DFT results

Within r²SCAN, a neutral Sn vacancy in Hf4Pt4InSn3 [P-43m] (Sn-rich) is found to have a formation energy of 3.73 eV.
Within r²SCAN+rVV10, a neutral Ag monovacancy (V_Ag) in Ag2InGaTe2Se2 [C2, No. 5] (Ag-rich) is found to have a formation energy of 0.51 eV.
Within r²SCAN, a neutral Cu monovacancy (V_Cu) in Na2CuP [Cmcm, No. 63] (Cu-rich) is found to have a formation energy of 1.50 eV.
A neutral Ag monovacancy (V_Ag) in Ag2Hg4Cd2In2TeS9 [C2, No. 5] (Ag-rich) was studied in r²SCAN+rVV10, where its formation energy equals 1.12 eV.
Within r²SCAN, a neutral O vacancy in Hf3SnO2(AsO4)4 [Cm] (O-rich) is found to have a formation energy of 2.31 eV.
A neutral Mo monovacancy (V_Mo) in YMoSbO6 [P-421m, No. 113] (Mo-rich) was studied in r²SCAN+U+rVV10, where its formation energy equals 9.61 eV.
Within r²SCAN, a neutral Ni monovacancy (V_Ni) in WNiPt [Pnma, No. 62] (Ni-rich) is found to have a formation energy of 1.87 eV.
A neutral Pd monovacancy (V_Pd) in PdIn2 [Pm-3m, No. 221] (Pd-rich) was studied in r²SCAN, where its formation energy equals 0.86 eV.
Within r²SCAN+rVV10, a neutral Mo monovacancy (V_Mo) in MoSeS [P3m1, No. 156] (Mo-rich) is found to have a formation energy of 6.30 eV.
Within r²SCAN, a neutral Cu vacancy in Na2BaCuGaSi3 [Pmn21] (Cu-rich) is found to have a formation energy of 0.78 eV.
A neutral Hg monovacancy (V_Hg) in MgHgTe2 [R-3m, No. 166] (Hg-rich) was studied in r²SCAN+rVV10, where its formation energy equals 0.57 eV.
Within r²SCAN, a neutral O monovacancy (V_O) in Rb5Ba3WSb3O16 [P1, No. 1] (O-rich) is found to have a formation energy of 2.03 eV.
Within r²SCAN, a neutral Hg monovacancy (V_Hg) in Zr3AgHg2 [Cmmm, No. 65] (Hg-rich) is found to have a formation energy of 2.38 eV.
Within r²SCAN+rVV10, a neutral Se vacancy in Ca2TeSe [P63/mmc] (Se-rich) is found to have a formation energy of 5.26 eV.
A neutral O monovacancy (V_O) in Sr8Fe7WO24 [Pm-3m, No. 221] (O-rich) was studied in r²SCAN+U, where its formation energy equals 1.35 eV.
Within r²SCAN, a neutral O vacancy in Ru2TaWO8 [Imm2] (O-rich) is found to have a formation energy of 4.16 eV.
Within r²SCAN, a neutral Mo vacancy in Ti4Mo5Al23 [P4/mmm] (Mo-rich) is found to have a formation energy of -0.03 eV.
A neutral Bi monovacancy (V_Bi) in NaBiS2 [C2/m, No. 12] (Bi-rich) was studied in r²SCAN+rVV10, where its formation energy equals 3.20 eV.
Within r²SCAN+U, a neutral O vacancy in Li3FeAl2O6 [Pna21] (O-rich) is found to have a formation energy of 4.98 eV.
Within r²SCAN, a neutral O monovacancy (V_O) in Zr2TeO6 [P21/c, No. 14] (O-rich) is found to have a formation energy of 2.80 eV.
Within r²SCAN, a neutral O monovacancy (V_O) in CaGeO3 perovskite [Pnma, No. 62] (O-rich) is found to have a formation energy of 4.93 eV.
Within r²SCAN+rVV10, a neutral Cd vacancy in CdIn3As3Te [R3m] (Cd-rich) is found to have a formation energy of 2.44 eV.
A neutral O monovacancy (V_O) in Al3RuO6 [R3, No. 146] (O-rich) was studied in r²SCAN, where its formation energy equals 5.44 eV.
A neutral O monovacancy (V_O) in karrooite (MgTi2O5) [Cmcm, No. 63] (O-rich) was studied in r²SCAN, where its formation energy equals 5.68 eV.